First-principles data

CdZnS2 (P-4m2), +1.6% uniaxial strain along [001] | HSE06 | theoretical minimum vertical band gap 2.331 eV
Al5P3BiSb (R3m) | r2SCAN (remark: doubtful: the gap is so narrow that the bands may be crossed or inverted) | theoretical minimum vertical band gap 0.343 eV